Simulation summary

crystal, system, theory, remark, result
TiN(001)/a-HfO2/TiN(001) stack with an interstitial O, "interface 1, 1.7 Å from the electrode's surface plane, 8.6×10¹³ /cm²", PBEsol, one site in one model; the defect moves or rebonds away from this site; includes a wider rearrangement of the stack; not checked against measurements, "formation energy with E_F at the electrode Fermi level, relative to O2 molecules -3.76 eV"
substitutional H at the O site in an amorphous Al2O3 stack between Mo(110) electrodes with 6.2 extra O/nm², "1.0 Å from the terminating plane of the electrode at interface 1, local bonding 1 Al + 3 Mo, density per area 8.9×10¹³ cm⁻²", r2SCAN, one site in one model; not checked against measurements, "E_form (E_F = electrode Fermi level, μ referenced to molecular H2 and O2) 3.39 eV"
C_N in a stack of (010)-oriented m-ZrO2 between (001)-oriented TiN electrodes with an O excess of 5.5 nm⁻², "site in the electrode's interface layer (interface 1), CN(Ti) = 5, 9.2×10¹³ cm⁻²", LAK, one site in one model; not checked against measurements, defect formation energy with E_F fixed at the electrode's Fermi level and graphite and N2 molecules as reservoirs 2.38 eV
interstitial O in a TaC(001)/m-HfO2(001)/TaC(001) stack, "in monoclinic HfO2, 7.9 Å from the outermost electrode plane at interface 1, 7.5×10¹³ cm⁻²", LAK, one site in one model; the defect moves or rebonds away from this site; includes a wider rearrangement of the stack; a lone defect's would differ; only one void was searched; not checked against measurements, "formation energy with E_F at the electrode Fermi level, relative to O2 molecules -4.82 eV"
V_N in a TaN(001)/a-Al2O3/TaN(001) stack with 4.8 extra O atoms per nm², "site in the electrode's interface layer (interface 1), CN(Ta) = 5, 8.0×10¹³ cm⁻²", LAK, one site in one model; includes a wider rearrangement of the stack; not checked against measurements, "formation energy with E_F at the electrode Fermi level, relative to N2 molecules 1.99 eV"
O vacancy in an Ru(0001)-electrode stack of amorphous SiO2 holding 1.1 more O per nm², "within the amorphous SiO2 layer, d = 8.3 Å from the electrode's outermost plane, interface 1, 2 Si neighbours, 10.5×10¹³ cm^-2", HSE06, one site in one model; run without spin; not checked against measurements, "formation energy with E_F at the electrode Fermi level, relative to O2 molecules 5.44 eV; gettering energy of this site's O into interior interstitial sites of the electrode (negative = favorable) 6.60 eV; segregation energy of this site's O to the nearer interface (negative = segregation favored) 2.30 eV"
C substituting for O in an orthorhombic Hf0.5Zr0.5O2 stack between TiN(111) electrodes with 5.6 nm⁻² excess O, "1.4 Å from the terminating plane of the electrode at interface 1, local bonding 2 Hf + 3 Ti, density per area 6.3×10¹³ cm⁻²", PBEsol, one site in one model; not checked against measurements, defect formation energy with E_F fixed at the electrode's Fermi level and graphite and O2 molecules as reservoirs 3.69 eV
V_O in a Ti3AlC(001)/a-HfO2/Ti3AlC(001) stack, "within the amorphous HfO2 layer, d = 9.2 Å from the electrode's outermost plane, interface 1, 4 Hf neighbours, 7.2×10¹³ cm^-2", r2SCAN, one site in one model; not checked against measurements, "formation energy with E_F at the electrode Fermi level, relative to O2 molecules 6.60 eV; gettering energy of this site's O into interior interstitial sites of the electrode (negative = favorable) 2.24 eV; O scavenging energy, site to pre-existing electrode C vacancy (negative if favorable) 0.74 eV; segregation energy of this site's O to the nearer interface (negative = segregation favored) 1.68 eV"
F_O in the TiN(001)/a-SiO2/TiN(001) stack with 1.7 excess O per nm², "within the amorphous SiO2 layer, d = 9.0 Å from the electrode's outermost plane, interface 1, 2 Si neighbours, 8.6×10¹³ cm^-2", LAK, one site in one model; the defect moves or rebonds away from this site; not checked against measurements, "E_form (E_F = electrode Fermi level, μ referenced to molecular F2 and O2) 1.72 eV"
an O vacancy in a stack of amorphous Al2O3 between TiN(001) electrodes with 5.2 more O per nm², "1.9 Å from the electrode's outer plane at interface 1, at a site bonded to 2 Al + 1 Ti, 8.6×10¹³ per cm²", r2SCAN, one site in one model; includes a wider rearrangement of the stack; not checked against measurements, "formation energy with E_F at the electrode Fermi level, relative to O2 molecules 5.91 eV; gettering energy of this site's O into interior interstitial sites of the electrode (negative = favorable) 7.41 eV; O scavenging energy, site to pre-existing electrode N vacancy (negative if favorable) 1.05 eV; segregation energy of this site's O to the nearer interface (negative = segregation favored) 3.67 eV"
C on O's site in a stack of monoclinic HfO2(010) between Mo(110) electrodes with 5.6 more O per nm², "10.0 Å from the electrode's outer plane at interface 1, in the monoclinic HfO2, at a site bonded to 3 Hf, 9.4×10¹³ per cm²", HSE06, one site in one model; includes a wider rearrangement of the stack; a lone defect's would differ; not checked against measurements, defect formation energy with E_F fixed at the electrode's Fermi level and graphite and O2 molecules as reservoirs 8.31 eV
interstitial O in a stack of amorphous Ta2O5 between TiN(001) electrodes with 5.2 more O per nm², "1.8 Å from the electrode's outer plane at interface 1, 8.6×10¹³ per cm²", PBEsol, one site in one model; includes a wider rearrangement of the stack; not checked against measurements, "formation energy with E_F at the electrode Fermi level, relative to O2 molecules -1.24 eV"
substitutional C at the O site in an amorphous HfO2 stack between W(110) electrodes with 6.2 extra O/nm², "1.0 Å from the terminating plane of the electrode at interface 1, local bonding 1 Hf + 2 W, density per area 8.8×10¹³ cm⁻²", r2SCAN, one site in one model; not checked against measurements, defect formation energy with E_F fixed at the electrode's Fermi level and graphite and O2 molecules as reservoirs 4.23 eV
interstitial O in a stack of orthorhombic Hf0.5Zr0.5O2 between W(001) electrodes, "2.9 Å inside the electrode from interface 1, 7.5×10¹³ per cm²", r2SCAN, one site in one model; not checked against measurements, "formation energy with E_F at the electrode Fermi level, relative to O2 molecules -0.39 eV"
an O vacancy in a stack of amorphous HfO2 and amorphous SiO2 between TiN(001) electrodes with 1.7 more O per nm², "9.1 Å from the electrode's outer plane at interface 1 (with the amorphous HfO2) and 3.2 Å from the boundary between the oxides, in the amorphous HfO2, at a site bonded to 4 Hf, 8.6×10¹³ per cm²", HSE06, one site in one model; includes a wider rearrangement of the stack; not checked against measurements, "formation energy with E_F at the electrode Fermi level, relative to O2 molecules 5.13 eV; gettering energy of this site's O into interior interstitial sites of the electrode (negative = favorable) 6.77 eV; O scavenging energy, site to pre-existing electrode N vacancy (negative if favorable) 1.15 eV; segregation energy of this site's O to the nearer interface (negative = segregation favored) 0.62 eV"
an O vacancy in a stack of amorphous Al2O3 between W(110) electrodes with 6.2 more O per nm², "9.5 Å from the electrode's outer plane at interface 2, in the amorphous Al2O3, at a site bonded to 3 Al, 8.8×10¹³ per cm²", r2SCAN, one site in one model; not checked against measurements, "formation energy with E_F at the electrode Fermi level, relative to O2 molecules 6.09 eV; gettering energy of this site's O into interior interstitial sites of the electrode (negative = favorable) 6.46 eV; segregation energy of this site's O to the nearer interface (negative = segregation favored) 1.99 eV"